{"compound": "MgZnFe4O8", "space_group": "F-43m", "method": "r2SCAN+U", "magnetization M [μ_B/atom]": 0.00, "observed": "Mg0.5Zn0.5Fe2O4 (alloy, Fd-3m): saturation moment per atom = 0.7 μB"}
{"compound": "GeMoO4", "space_group": "C2/m", "method": "r2SCAN0", "magnetization M [μ_B/atom]": 0.00}